Task: estimate the rev-vdW-DF2 result for RuO₄ adsorbed on the Al-terminated RuAl(100) surface pre-covered by 16.7 H nm⁻² (1.07 nm² of surface per periodic cell) (remark: the surface itself rearranges; the layer rearranges into a higher form than its reference, and a lower one may exist).
Answer: smallest bond length between Ru of the adsorbate and Al of the surface 2.39 Å, shortest adsorbate-surface Ru-Ru bond length 2.94 Å, smallest bond length between O of the adsorbate and Al of the surface 1.82 Å and longest ruthenium-oxygen bond length in the adsorbate 2.12 Å